DFT results

| Compound | Space group | Case | Theory | Result |
|---|---|---|---|---|
| orthorhombic Cs2Ge3Hf2O16Ta2 | #35 | - | r²SCANh | calculated band gap 5.93 eV |
| monoclinic Ca4N3Zr | #11 | wavelength: 633, thickness: 10 | r²SCAN, from the optical spectrum | plasma energy of the free electrons 1.86 eV |